When Hf3Si4C7 (space group R3m) is calculated with DFT (PBEsol), the calculated E_gap is 0.8 eV.
When In₆N₃As₂Sb (space group Cm) is calculated with DFT (r2SCAN), the density ρ is 6.270 g/cm³, the average nearest-neighbor distance is 2.303 angstrom, the unit-cell parameter a is 13.20 angstrom, the unit-cell edge length b is 3.910 angstrom, the lattice constant c is 11.33 angstrom and the β (conventional cell) is 114.8 °.